Within DFT-r2SCAN, a (110)-oriented surface of Sc4FeGa3 intermetallic [P4/mmm] (d_slab = 9.1 Å) is found to have a magnetic moment of 0.3 μB/atom.
A sheet of 2H-MoSSe [P63mc] (2 layers) was studied in DFT (LDA) (remark: doubtful), where its electron affinity equals 5.3 eV.
Ba4Bi2O [P21/m] was studied in PBEsol0, where its calculated maximum gap around the Fermi energy equals 1.618 eV and its calculated HOMO-LUMO gap equals 1.618 eV.
Within DFT (LDA), a (001)-oriented surface of CrAl2 intermetallic [I41/amd] (d_slab = 5.8 Å) is found to have an electron work function of 4.5 eV.
Mn_{V} (site 1 of 3) in V6MoRu intermetallic [P4/mmm] (1 of 24 replaced) was studied in DFT-HSE06, where its density of states within about 0.4 eV of the Fermi energy equals 0.672 states/eV per atom.
A (110)-oriented surface of FeCo5 intermetallic [P4/mmm] (d_slab = 6.9 Å) was studied in vdW-DF-C09, where its electron work function equals 4.4 eV.
A (101)-oriented surface of TaCo8 intermetallic [I4/mmm] (d_slab = 9.6 Å) was studied in DFT (LDA), where its magnetic moment equals 1.1 μB/atom.
Within BEEF-vdW, V_{N}⁰ (next to 3 Al) in Al3In3N4As2 [Cm] (36 atoms per supercell, pure elements as reference) (remark: doubtful: it includes the strain energy of another functional's geometry) is found to have a ΔEf of 0.2 eV.
Mo_{Ta} (site 3 of 4) in TaW intermetallic [P-1] (1 of 16 replaced) was studied in AM05 (remark: doubtful: it includes the strain energy of another functional's geometry), where its energy of substitution equals -0.4 eV.
In_{P}⁰ (site 1 of 2) in In3PSb2 [P3m1] (supercell of 36 atoms) was studied in DFT-r2SCAN, where its mean outward relaxation of the nearest neighbours around the defect equals 0.151 Å and its largest host-atom relaxation distance equals 0.253 Å.
Within HISS, the (100) surface of ZnAl [P4/nmm] (9.8 Å film) (remark: doubtful: it includes the strain energy of another functional's geometry) is found to have a surface formation energy of 0.9 J/m^2.
Within DFT-PBEsol, Sr2Pd4BiSb [C2/c] is found to have a formation enthalpy of -0.7 eV/atom.
Within DFT (LDA), a (100)-oriented surface of orthorhombic perovskite scandium aluminate (d_slab = 10.4 Å) (remark: doubtful: it includes the strain energy of another functional's geometry) is found to have a surface formation energy of 2.0 J/m^2.
Within PBEsol+DMFT, wolframite-type iron(II) molybdate is found to have a largest persistent d-electron local moment in the paramagnet of 3.732 μB and a maximum short-time (τ = 0) d-shell moment of 3.777 μB.
Within DFT-PBEsol, Ti4MnTe4 (titanium manganese telluride) [I4/m] is found to have a density of states within about 0.4 eV of the Fermi energy of 0.762 states/eV per atom, a spin polarisation near the Fermi level of 7.31 %, a maximum atom-resolved spin moment of 2.039 μB and a ΔE_mix vs. I4/m Ti5Te4 and I4/m Mn5Te4 of -41.36 meV/atom.
Within DFT-PBEsol, FePt4 [I4/m] is found to have a density of states within about 0.2 eV of the Fermi energy of 1.297 states/eV per atom, a spin polarisation near the Fermi level of -12.66 %, a Hill-averaged shear modulus GH of 86.07 GPa, an aggregate Young's modulus Y (VRH) of 232.5 GPa, an elastic modulus C11 of 359.4 GPa and an elastic modulus C12 of 197.1 GPa.
Within DFT-HSE06, a (11-20)-oriented surface of LiTl2GaF6 (lithium thallium gallium fluoride) [P-3m1] (d_slab = 5.9 Å) is found to have a calculated bandgap of 5.9 eV.
Within r2SCAN+D3(BJ), Hf4S7Se [Cm] is found to have a directional harmonic mean hole mass ⟨1/mh*⟩⁻¹ of 0.775 m_e.
Nb12Al13Co intermetallic [Cm] (closely spaced dopants) was studied in DFT-PBEsol, where its density of states within about 0.4 eV of the Fermi energy equals 0.598 states/eV per atom.
In substituting for Ga in Mg6ZnGa [Amm2] (1 in 8) was studied in BEEF-vdW (remark: doubtful: it includes the strain energy of another functional's geometry), where its energy of substitution equals 0.1 eV.
A 2D sheet of MnBr2 (manganese(II) bromide) [P63mc] (thickness of 3 layers) was studied in DFT-HSE06 (remark: doubtful), where its electron affinity equals 3.3 eV.
Within DFT-HSE06, Hf4P5 (hafnium phosphide) [I4/m] is found to have a density of states within about 0.4 eV of the Fermi energy of 0.199 states/eV per atom.
Within PET-OMat-S (machine-learned potential), GaIn2As2Sb [P-3m1] is found to have a lowest optical phonon frequency at Γ (imaginary shown as negative) of 44.52 cm-1.
A (11-20)-oriented surface of SnTa4C2P [P-6m2] (d_slab = 6.5 Å) was studied in DFT-HSE06, where its electron work function equals 4.3 eV.